Simulation summary

Hf$_3$VS$_2$Se$_6$ (#156) by SOGGA11 → density of states within about 0.4 eV of the Fermi energy 0.280 states/eV per atom, spin polarization around the Fermi energy 70.16 %, maximum local spin moment 1.135 μB
MgCu$_2$ZnO$_4$ (#25), Pmm2 order with 33% unlike pairs by DFT (PBEsol) → density of states within about 0.4 eV of the Fermi energy 0.600 states/eV per atom, total energy with respect to the Pmm2 configuration with 100% unlike-atom pairs 47.49 meV atom⁻¹
ZrWMo$_2$S$_8$ (#187) by r2SCAN meta-GGA → density of states within about 0.4 eV of the Fermi energy 0.121 states/eV per atom
Ag$_2$NiGeSe$_4$ (#82), spins alternating (001) planes by DFT-LDA → density of states within about 0.4 eV of the Fermi energy 0.627 states/eV per atom, maximum local spin moment 0.000 μB
TaNb$_3$Pt$_4$Si$_4$ (#6) by MS0 → density of states within about 0.4 eV of the Fermi energy 0.518 states/eV per atom
Nb$_3$AlN$_2$ (#194), -3% biaxial strain in the (0001) plane by DFT-LDA → density of states within about 0.4 eV of the Fermi energy 0.586 states/eV per atom
MgCu$_4$P$_2$ (#136) by rSCAN (remark: doubtful) → density of states within about 0.4 eV of the Fermi energy 0.125 states/eV per atom
Zr$_3$Au$_3$Zn$_3$Al$_2$Ga (#2) by HSE06 hybrid DFT → density of states within about 0.4 eV of the Fermi energy 0.407 states/eV per atom
HfFeRhIn (#131) by r2SCAN meta-GGA → density of states within about 0.4 eV of the Fermi energy 0.305 states/eV per atom, energy per atom referenced to the F$\bar{4}$3m atomic arrangement 5.297 meV atom⁻¹
Co$_{10}$CuPd (#8) by DFT (PBEsol) → density of states within about 0.4 eV of the Fermi energy 0.965 states/eV per atom, spin polarization around the Fermi energy -54.82 %, maximum local spin moment 1.643 μB
CrGa (#119) by DFT (PBEsol) → density of states within about 0.4 eV of the Fermi energy 1.061 states/eV per atom, maximum local spin moment 2.140 μB
Nb$_4$Ni$_3$Ir$_5$ (#6) by r2SCAN meta-GGA → density of states within about 0.4 eV of the Fermi energy 0.975 states/eV per atom
Rh$_5$NiAl$_6$ (#65) by r2SCAN meta-GGA → density of states within about 0.4 eV of the Fermi energy 0.381 states/eV per atom, modulus of rigidity (Hill average) 86.77 GPa, VRH Young's modulus 228.4 GPa, Poisson's ratio (Voigt–Reuss–Hill average) 0.316, polycrystalline longitudinal elastic wave velocity v$_l$ 6.423 km s⁻¹, v$_t$ (polycrystal) 3.332 km s⁻¹
TiPdGe (#62), -1% biaxial strain in the (100) plane by DFT-LDA → density of states within about 0.4 eV of the Fermi energy 0.430 states/eV per atom, strain energy 2.917 meV atom⁻¹, mean biaxial stress (tension positive) -3.146 GPa
OsNi$_{12}$Ga$_3$ (#123) by r2SCAN meta-GGA → density of states within about 0.4 eV of the Fermi energy 0.990 states/eV per atom
Au$_8$Ag$_3$ (#12), +3% biaxial strain in the (001) plane, other dimensions held by vdW-DF-cx → density of states within about 0.4 eV of the Fermi energy 0.268 states/eV per atom, strain energy 31.10 meV atom⁻¹, mean biaxial stress (tension positive) 8.955 GPa
TiNbCu$_4$Al$_2$ (#123) by SCAN+rVV10 → density of states within about 0.4 eV of the Fermi energy 0.495 states/eV per atom, spin polarization around the Fermi energy 3.99 %, maximum local spin moment 0.696 μB
Ni$_2$AgAuSe$_8$ (#12) by r2SCAN meta-GGA → density of states within about 0.4 eV of the Fermi energy 0.450 states/eV per atom
Zr$_3$GeP (#2) by rev-vdW-DF2 → density of states within about 0.4 eV of the Fermi energy 0.580 states/eV per atom
Mn2Ge (P63/mmc), no spin by BEEF-vdW → density of states within about 0.4 eV of the Fermi energy 1.999 states/eV per atom, energy relative to the FM-initialized state 365.4 meV per Mn atom
Au$_4$S$_3$ (#141) by HSE06 hybrid DFT → density of states within about 0.4 eV of the Fermi energy 0.358 states/eV per atom
Hf2NbVN4 (P-1), P-1 order with 80% unlike pairs by HSE06 hybrid DFT → density of states within about 0.4 eV of the Fermi energy 0.113 states/eV per atom
breathing pyrochlore CuInCr$_4$Se$_8$, spins parallel by DFT (PBEsol) → density of states within about 0.4 eV of the Fermi energy 0.260 states/eV per atom, spin polarization around the Fermi energy 74.25 %, maximum local spin moment 2.920 μB
Nb$_{10}$Pb$_7$ (#162) by optB86b-vdW → density of states within about 0.4 eV of the Fermi energy 0.669 states/eV per atom